Calculated properties

With PBEsol ΔSCF on r2SCAN+rVV10 geometries, we obtain for a surface Si atom (bonded to 3 O, and to O of the adsorbate; 0.1 Å below the adsorbate-free surface's top heavy atom; one of 2 alike) beside reacted O3 (split into OH (with H from the slab, on Si) and HO2 (with H from the slab, on Si)) on α-cristobalite SiO2(101) with 4.9 Si-H per nm² (coverage 0.61 per nm²) (remark: its lab check passed, but had no case like this; other products may be lower) a Si 2p3/2 core ionization energy (relative to the vacuum level of the surface with no adsorbate, calibrated using one experimental peak) of 108.05 eV and a Si 2p3/2 core-level shift with respect to the substrate line of -0.08 eV.
Calculations on a Si atom (in C2H6ClSi; bonded to 2 C and Cl, and to Si of the surface) of reacted SiMe2Cl2 (split into C2H6ClSi (on Si and Ti) and Cl (on Ti)) on bare (001) surface of C54-TiSi2 (areal coverage of 0.64 per square nanometer) with PBEsol ΔSCF on r2SCAN+rVV10 geometries (remark: its lab check passed, but had no case like this; the thin slab distorts; the surface is metastable, as it has a lower form; other products may be lower) yield a Si 2p3/2 binding energy (referenced to the Fermi level, calibrated to one measured line) of 100.87 eV and a Si 2p3/2 core-level shift with respect to the substrate line of 1.72 eV.